DFT results

Calculations on HfSnO<sub>4</sub> (space group I4<sub>1</sub>md) with PW91 (remark: doubtful: it includes the strain energy of another functional's geometry) yield an energy of mixing from SnO2 and HfO2 in the P42/mnm structure of 27.90 meV/atom.